Computed values

tetragonal zirconium platinum silicide ZrPt7Si2 in I4/mmm, (100) slab, 6.0 Å film
functional: r2SCAN+rVV10
calculated band gap: 0.00 eV

LaCr2P2 in I4/mmm, (101) surface, 10.7 Å film
functional: HSE03
remark: doubtful: it includes the strain energy of another functional's geometry
surface energy: 1.03 J/m²

AgIrTe2 in R-3m
functional: DFT-r2SCAN
lattice constant a: 4.007 Å
lattice constant c: 23.89 Å
density: 8.330 g/cm³
mean distance to the nearest neighbour: 2.663 Å
mean distance from Ir to its 6 nearest neighbours: 2.663 Å

In2Ga4As3Sb3 in P31m
functional: PET-OMat-S+D3(BJ) (machine-learned potential)
remark: without LO-TO splitting
highest zone-center phonon frequency: 241 cm⁻¹

Sn5Se6 in C2/m
functional: DFT-HSE06
calculated band gap: 0.00 eV

cubic cesium hexafluoroscandate (Cs3ScF6) in Fm-3m
functional: DFT-HSE06
lattice constant a: 9.701 Å
density: 4.057 g/cm³
mean distance to the nearest neighbour: 2.388 Å
mean distance from Cs to its 6 nearest neighbours: 3.246 Å

thortveitite-type Sc2Ge2O7 in C2/m, Cd substituting for Sc, 1 in 6
functional: DFT-PBEsol
net spin moment of the cell: 1 μB
largest spin moment on one atom: 0.131 μB

SrPdMnGe2 in I-4m2
functional: DFT-r2SCAN
density of states within about 0.4 eV of the Fermi level: 0.419 states/eV per atom
spin polarisation near the Fermi level: 19.81 %
largest spin moment on one atom: 3.883 μB